Simulation summary

Task: estimate the r²SCAN+D3(BJ) result for a neutral native cesium interstitial in CsB3H3 in Fm-3m, #225 (28-atom cell, μi = μi(pure element)) (remark: doubtful: it includes the strain energy of another functional's geometry).
Answer: formation energy 3.9 eV

Task: estimate the DFT-HSE06 result for the (100) surface of TiTa8 in I4/mmm (4.9 Å film).
Answer: calculated band gap 0.0 eV

Q: What does DFT-r2SCAN give for the CaCuO2 (110) surface in Cmmm, #65 (13.5 Å thin film)?
A: The work function is 5.8 eV.

Q: What does mBJ give for Cu2AgTaSSe3 in Cm?
A: The electron effective mass is 1.23 electron masses.